First-principles data

Task: estimate the rev-vdW-DF2 result for Al–Cp bond cleavage in CpAl(CH$_{3}$CH(CH$_{2}$)CH$_{3}$)2* yielding Al(CH$_{3}$CH(CH$_{2}$)CH$_{3}$)2* and surface-bound Cp on the Al/Sc termination of Al$_{3}$Sc(111) (remark: this method missed its lab check).
Answer: E$_{TS}$ − E$_{IS}$, with the adsorbed reactant as initial state 0.04 eV and TS energy vs. gas-phase reactant -1.54 eV

Task: estimate the rev-vdW-DF2 result for the dissociation of adsorbed CHC into adsorbed C2 and H on Mo(321) (remark: this method missed its lab check).
Answer: E$_{TS}$ − E$_{IS}$, with the adsorbed reactant as initial state 0.73 eV

Task: estimate the r2SCAN+rVV10//rev-vdW-DF2 result for the reaction cyclo[CH2CH2CH2CH2CH2CH2]* → cyclo[CH2CH2CH2CH2CH2CH]* + H* on Ru(10-15) (remark: the same calculation in rev-vdW-DF2 missed its lab check).
Answer: E$_{TS}$ − E$_{IS}$, with the adsorbed reactant as initial state 0.38 eV and TS energy vs. gas-phase reactant -0.68 eV

Q: What does RPBE//rev-vdW-DF2 give for the reaction TiNCl3* → TiCl3* + N* on N/Ti-terminated TiN(100)?
A: The E$_{TS}$ − E$_{IS}$, with the adsorbed reactant as initial state is 2.60 eV.

Task: estimate the r2SCAN+rVV10//rev-vdW-DF2 result for splitting of chemisorbed CH$_{3}$O into adsorbed HCHO and a hydrogen adatom on Si-terminated CoSi$_{2}$(111) (remark: the same calculation in rev-vdW-DF2 missed its lab check).
Answer: E$_{TS}$ − E$_{IS}$, with the adsorbed reactant as initial state 1.03 eV

Task: estimate the r2SCAN+rVV10//rev-vdW-DF2 result for the dissociation of adsorbed CH$_{3}$CH$_{2}$OH into adsorbed CH$_{2}$CH$_{2}$OH and H on Ir(111) (remark: the same calculation in rev-vdW-DF2 missed its lab check).
Answer: E$_{TS}$ − E$_{IS}$, with the adsorbed reactant as initial state 0.55 eV and TS energy vs. gas-phase reactant -0.45 eV

Task: estimate the r2SCAN+rVV10//rev-vdW-DF2 result for the dissociation of adsorbed MoO$_{2}$(NH$_{3}$)Cl$_{2}$ into adsorbed MoO$_{2}$(NH$_{3}$)Cl and Cl on Mo/N-terminated β-Mo$_{2}$N(001) (remark: the same calculation in rev-vdW-DF2 missed its lab check).
Answer: E$_{TS}$ − E$_{IS}$, with the adsorbed reactant as initial state 0.37 eV

Q: What does rev-vdW-DF2 give for the reaction Rh(cod)(Cp)* → Rh(cyclo[CH2CH2CHCHCH2CHCHCH])(Cp)* + H* on Rh(111) precovered with 3.8 NH per nm² (1.57 nm² cell, cod: 1,5-cyclooctadiene) (remark: this method missed its lab check on clean surfaces' barriers)?
A: The E$_{TS}$ − E$_{IS}$, with the adsorbed reactant as initial state is 0.66 eV.

Task: estimate the r2SCAN+rVV10//rev-vdW-DF2 result for the reaction Ni(EtCp)* → Ni* + (EtCp)* on Ni/Si-terminated NiSi(111) (remark: the same calculation in rev-vdW-DF2 missed its lab check; the saddle has no imaginary mode on a rigid slab; DFT didn't follow the whole path).
Answer: E$_{TS}$ − E$_{IS}$, with the adsorbed reactant as initial state 0.96 eV

Q: What does optB88-vdW//rev-vdW-DF2 give for the reaction COOH* → CO* + OH* on Ni(111) (remark: the same calculation in rev-vdW-DF2 missed its lab check)?
A: The E$_{TS}$ − E$_{IS}$, with the adsorbed reactant as initial state is 0.40 eV.

Q: What does rev-vdW-DF2 give for COH* → CO* + H* on the Si-terminated C54-TiSi$_{2}$(111) surface (remark: this method missed its lab check)?
A: The E$_{TS}$ − E$_{IS}$, with the adsorbed reactant as initial state is 0.56 eV.

Q: What does r2SCAN+rVV10//rev-vdW-DF2 give for the reaction Ni(tmeda)Cl2* → Ni(CH3N(CH2)CH2CH2N(CH3)CH3)Cl2* + H* on Al/Ni-terminated NiAl(110) precovered with 12.2 Al per nm² (1.64 nm² cell, tmeda: tetramethylethylenediamine) (remark: the same calculation in rev-vdW-DF2 missed its lab check on clean surfaces' barriers; an adsorbed state may be short-lived; it may split as it lands; only an estimate, as no saddle converged; may be bound too weakly, as this method favours another spin)?
A: The E$_{TS}$ − E$_{IS}$, with the adsorbed reactant as initial state is 0.85 eV.